First-principles data

Within r2SCAN on HSE06 geometries, the S–vacancy complex (S_N–V_Ga) in α-GaN (charge -1, spin 1/2, about C1 symmetry, nucleus: Ga with 4 N at 1.93 to 1.96 Å, 1.93 Å from the atom with the most spin) (remark: the isotropic part lacks core polarization; in a test radical the isotropic part was over 25% off the all-electron value) is found to have an isotropic hyperfine parameter a(⁶⁹Ga) of -104 MHz and a Ga-69 dipolar hyperfine constant A_dip (A∥ = A_iso + 2A_dip) of 1.16 MHz.